Simulation summary

We ran r2SCAN meta-GGA on InP (F-43m) with C on 1.56% of the In sites (3.1×10²⁰ cm⁻³) (periodic array of neutral dopants, at the undoped r2SCAN+rVV10 lattice, site symmetry 3m, no spin-orbit coupling) (remark: not checked against measurements; another form is close in energy, and other methods may prefer it) and found that its change in energy on doping of the lowest minority-spin level arising from the splitting of the conduction band edge is -0.177 eV, its spectral weight w of the lowest-lying sublevel of the minority-spin conduction-band edge is 61 %, its doping-induced energy shift of the second-lowest CBM sublevel, minority spin is 0.044 eV, its spectral weight of the next-to-lowest minority-spin level formed by the splitting of the bottom of the conduction band is 17 %, its minority-spin ΔECB of the third-lowest split conduction band edge level on doping is 0.427 eV and its spectral weight of the third-lowest level into which the conduction band edge splits, minority spin is 18 %.

When the reaction AlClI* → AlCl* + I* on Al/Cu-terminated η2-CuAl(001) (axes b < c < a) is calculated with harmonic transition-state theory on r2SCAN+rVV10//rev-vdW-DF2 (remark: the same calculation in rev-vdW-DF2 missed its lab check on barriers), the log10(k1/s⁻¹), forward step, T = 200 °C is 8.0, the log10(k1/s⁻¹), forward step, T = 300 °C is 8.8, the log10(k1/s⁻¹), forward step, T = 400 °C is 9.3 and the log10 of the reverse rate constant in s⁻¹ at 300 °C, per site at unit coverages is 9.4.

We ran harmonic transition-state theory on optB88-vdW//rev-vdW-DF2 on the reaction CNH* → NH* + C* on Al/Cu-terminated θ-CuAl2(101) (remark: the same calculation in rev-vdW-DF2 missed its lab check on barriers) and found that its log10(k1/s⁻¹), forward step, T = 200 °C is 3.7, its log10(k1/s⁻¹), forward step, T = 300 °C is 5.4 and its log10(k1/s⁻¹), forward step, T = 400 °C is 6.5.

When a Cl atom (bonded to Ti of the surface; one of 2 alike) of reacted MoOCl4 (split into Cl2Mo (on Si and Ti), O (on Si and Ti) and 2 × Cl (on Ti)) on clean (001)-oriented C54 TiSi2 surface (coverage 0.64 × 10¹⁴ cm⁻²) is calculated with RPBE ΔSCF on r2SCAN+rVV10 geometries (remark: its lab check passed, but had no case like this; the thin slab distorts; the surface is metastable, as it has a lower form; other products may be lower), the EB(Cl 2p3/2) (EF = 0, calibrated to one experimental line) is 197.95 eV.

When the etch step (*Br)(*O)2ZnBr → the surface without it + ZnBr2(g) (ZnBr2 leaving; once the site has reacted with 2 HBr) on unpassivated surface of amorphous InGaZnO4 (at the Zn that starts bonded to O at 1.92, O at 2.03, Br at 2.33 and Br at 2.63 Å, whose 1.92 Å bond breaks, whose 2.03 Å bond breaks, 1.16 nm² cell) is calculated with rev-vdW-DF2//r2SCAN+rVV10 (remark: not checked against measurements; one patch of a glass that a learned potential made; other bonds change too), the reaction energy to separated products is 1.71 eV and the E_des of the gaseous product is 1.29 eV.

When a C atom (in C5MoO5; bonded to O and Mo, and to 3 Ni of the surface; one of 3 alike) of reacted Mo(CO)6 (split into C5MoO5 (on Ni) and CO (on Ni)) on bare Ni(111) (coverage 1.20 per nm²) is calculated with RPBE ΔSCF on r2SCAN+rVV10 geometries (remark: its lab check passed, but had no case like this; other products may be lower), the EB(C 1s) (EF = 0, calibrated to one experimental line) is 285.18 eV.

When Zn on Cu's site next to a vacancy of O in Cu2O (Pn-3m) (in its lowest form at each charge) is calculated with DD-r2SCAN (remark: not checked against measurements), the relaxation volume ΔV_rel of the -1 charge state, Fermi energy at the valence band edge is -13.6 Å3, the relaxation volume in charge state -1 with the Fermi level at the conduction band minimum is -16.9 Å3, the lowest (most negative or least positive) strain derivative of the formation energy among defect orientations, (001) biaxial tension, charge state -1, Fermi level at the valence band maximum is 24 meV/%, the largest (most positive) strain derivative of the formation energy among defect orientations, (001) biaxial tension, charge state -1, Fermi level at the valence band maximum is 32 meV/%, the strain derivative of the defect formation energy for uniaxial stress along [110] (tensile strain positive), charge state -1, EF at the VBM, minimum over defect orientations is -11 meV/% and the upper limit over orientations of the formation energy vs. tensile strain slope, uniaxial stress along [110], charge -1, Fermi energy at the valence band edge is 24 meV/%.

When an ordered monolayer of the amine C6H7N (R-NH2 → RNH2*, R = phenyl) on unmodified ruthenium (10-10) (grafting density 4.36 molecules/nm², 2 per simulation cell) is calculated with BEEF-vdW on rev-vdW-DF2 geometries (remark: not checked against measurements), the ΔE_rxn per molecule (vs uncoated surface + gas, negative if favourable) is -0.90 eV and the φ (uncoated substrate) is 4.97 eV.

We ran r2SCAN meta-GGA on Cl_i in titanium (P63/mmc) (energetically preferred site, Cl with 6 neighboring Ti) and found that its Bader charge on Cl is -1.41 e and its chlorine atomic volume V from Bader partitioning is 16.8 Å3.

When H3O⁺-assisted hydrolysis of GeH(SiH3)(OH)–SiH3 (a cluster mimicking SiGe) at the Ge–Si bond in water (direct reaction in 1 M etchant without forming an adduct, 3 extra explicit solvent waters) is calculated with PBE0-D3(BJ)/SMD//B3LYP-D4 (remark: this method missed its lab check; a structure keeps a stray imaginary mode; probably too high, as the hydronium must stay beside the bond; ωB97M-V's barriers for Ge and SiGe are far above those from measured etch rates), the maximum Gibbs energy rise from the reactants or any minimum to a later transition state at 25 °C is 179.6 kJ mol⁻¹ and the log10(k_Eyring/s⁻¹) per bond at 25 °C with 1 mol/L etchant is -18.7.

When the O_i–Al_Si complex in 4H-silicon carbide (P63mc) (4H polytype, charge +1, Cs symmetry, local vibrational mode: the highest of 4, mainly a stretch of C-O) is calculated with r2SCAN meta-GGA, the mode frequency (harmonic) is 1261 cm^-1, the harmonic vibrational frequency with ¹⁸O substituted for ¹⁶O at the defect O atom is 1232 cm^-1 and the harmonic wavenumber for ¹²C → ¹³C isotopic substitution at a site 1.33 Å from the O atom of the defect is 1233 cm^-1.

When V-substituted ZnO (P63mc, Zn-site dopant fraction 2.78%, dopant concentration 1.2×10²¹ cm⁻³) (non-SOC calculation, ordered array of neutral impurities, host at its undoped r2SCAN lattice constants) is calculated with HSE06 on r2SCAN geometries (remark: this method missed its lab check), the calculated bandgap shift upon doping, measured between the host-like band edges is -0.075 eV.

We ran r2SCAN + Kubo-Greenwood on PBEsol geometries on a-W45Si30C25 (melt-quenched, static structure) (remark: this method missed its lab check on glasses; some light atoms bonded to each other; not fully relaxed; a learned potential made the glass) and found that its zero-temperature resistivity is 234 μΩ·cm.

We ran PBEsol on r2SCAN geometries on Cu_Al in Ni2Al3 (P-3m1) (most favorable crystallographically distinct site, rich conditions limited only by the pure elements or spontaneous vacancies, no other intermetallics or compounds included) (remark: not checked against measurements) and found that its Cu impurity formation energy in the Ni-rich limit, referenced to bulk Cu is 0.26 eV and its Cu impurity formation energy in the Al-rich limit, referenced to bulk Cu is 1.30 eV.

We ran TASK on N on O's site near the interface of amorphous SiO2 on amorphous InGaZnO4 (model 2) (1.5 Å into the amorphous InGaZnO4 from interface 1) (remark: one site in one model; the glass itself may hold the carrier; the defect moves or rebonds away from this site; an unsure charge correction; the same calculation in HSE06 missed its lab check) and found that its (+4/0) charge transition level above the VBM of amorphous InGaZnO4 is 0.94 eV.

We ran DFT (PBEsol) on Ruddlesden-Popper Sr4Ti3O10 with 4 Pb for Sr in 2 formula units (lowest arrangement found, stress-free, space group P1, the ideal Ruddlesden-Popper cell's axes a ≤ b) (remark: the same calculation in PBEsol on the r2SCAN+rVV10 structure missed its lab check) and found that its aa component of the electronic dielectric tensor is 6.85, its ε∞ (E ∥ b) is 6.31 and its high-frequency dielectric constant along c is 6.69.

We ran r2SCAN-D4 on a saddle from the learned potential OrbMol-v2 on the gas-phase ligand-exchange reaction Ti(CH3)Cl3 + AlI3 → TiCl3I + Al(CH3)I2 (remark: not checked against measurements; DFT didn't confirm this saddle) and found that its electronic energy change from the separated reactants to the transition structure on the singlet potential energy surface is 13.4 kJ mol⁻¹.

We ran r2SCAN meta-GGA on the O_As–C_As complex in cubic aluminum arsenide (charge 0, atom: C with 4 Al at 1.94 to 2.03 Å, part of the defect) and found that its ground-state Bader charge of C is -2.80 e.

We ran r2SCAN+rVV10 on rescaled r2SCAN geometries on I bound to the Ti vacancy in dititanium nitride (P42/mnm) (I at Ti vacancy, 8 Ti and 2 N neighbours, host N displaced off lattice sites, vacancy formation included, I from HI releasing H2, elemental Ti reference) (remark: not checked against measurements) and found that its solution energy without ZPE correction is 5.09 eV and its solution energy with zero-point vibrational energy (ZPVE) evaluated at the r2SCAN level is 5.11 eV.

When an O atom (bonded to 4 Zn; to 5 Zn without the defect; 3.06 Å from the defect) at an O vacancy holding one H (charge +1; as H on metal; the missing O was bonded to 1 Ga and 3 Zn; nearest metals Zn at 1.7 Å, Zn at 2.1 Å, Ga at 2.7 Å, Zn at 2.7 Å and Ga at 3.5 Å) in amorphous phase of In-Ga-Zn-O with 1:3:6 cation stoichiometry is calculated with LAK on r2SCAN geometries (remark: such values missed their lab check; a learned potential made the glass; the sign means little, as η is near 1), the ¹⁷O quadrupole coupling constant (C_Q) is -2.51 MHz.

We ran HSE06 on r2SCAN+rVV10 geometries on oxygen-deficient antipolar Pbca HfO2 with cation fractions of 12.5% La and 6.25% Si compensated by vacancies at 3.12% of the oxygen positions (fully relaxed, single Hf26La4Si2O62 SQS) (remark: not checked against measurements) and found that its calculated band gap (counting any defect levels) is 5.66 eV.

We ran r2SCAN meta-GGA on a V_O–H complex near the o-Hf0.5Zr0.5O2(100)/a-SiO2 interface (d = 5.9 Å from interface 1, in the o-Hf0.5Zr0.5O2 region) (remark: one site in one model; the passivant doesn't stay bonded at the defect; a nearby site is lower; a lower state of another sort isn't counted; its depth differs with its charge; the same calculation in HSE06 missed its lab check) and found that its Fermi energy, from the orthorhombic Hf0.5Zr0.5O2 VBM, at which charge states +3 and +1 are equally stable is 1.60 eV.

We ran r2SCAN+rVV10 on the ZrSe2/In2S3 heterobilayer with polar α-In2Se3-type In2S3 (1×1 on 1×1 cells, the polar layer strained to fit) (remark: not checked against measurements) and found that its lone α-In2Se3-type In2S3 layer potential step magnitude on this lattice is 1.671 V.

We ran RPBE ΔSCF on r2SCAN+rVV10 geometries on a Cl atom (bonded to 3 Co of the surface) of the adsorbed product of the step AlCl3 → AlCl2* + Cl* on Co(0001) (clean surface) (coverage 1.19 × 10¹⁴ cm⁻²) (remark: not checked against measurements; the product may have lower forms) and found that its Cl 2p3/2 binding energy shift relative to Cl bonded to Al in gas-phase AlCl3 (work function of the adsorbate-free surface added) is -2.87 eV.